{"compound": "Pt2PdNiSi4", "space_group": "Pm", "method": "MACE-MPA-0 (machine-learned potential)", "formation energy [eV/atom]": -0.61}
{"compound": "SnGe7", "space_group": "Amm2", "method": "PBEsol", "density of states within about 0.2 eV of the Fermi level [states/eV per atom]": 0.049}
{"compound": "Sc2PbHfO6", "space_group": "R-3", "system": "at 3 GPa", "method": "PBEsol", "volume [Å³/atom]": 13.8}
{"compound": "In3AlSb4", "space_group": "R3m", "system": "+4.5% biaxial strain in the (0001) plane", "method": "PBEsol", "calculated band gap [eV]": 0.00}
{"compound": "Na2Cr2B2O7", "space_group": "P21/m", "method": "PBE+U", "magnetic moment [μB/atom]": 0.46}
{"compound": "Cu2PdH2", "space_group": "I4/mmm", "method": "PBEsol", "density [g/cm³]": 9.078, "mean distance to the nearest neighbour [Å]": 1.787, "lattice constant a [Å]": 2.824, "lattice constant c [Å]": 10.80, "mean distance from the Cu site to its 5 nearest neighbours [Å]": 1.963}
{"compound": "InGa2Al2Sb5", "space_group": "Cm", "method": "r2SCAN", "density [g/cm³]": 5.021, "mean distance to the nearest neighbour [Å]": 2.680, "lattice constant a [Å]": 14.61, "lattice constant b [Å]": 4.412, "lattice constant c [Å]": 10.81, "β of the conventional cell [°]": 119.4}
{"compound": "Y3In2BN6", "space_group": "P4mm", "method": "BLYP", "remark": "doubtful", "density of states within about 0.4 eV of the Fermi level [states/eV per atom]": 0.163}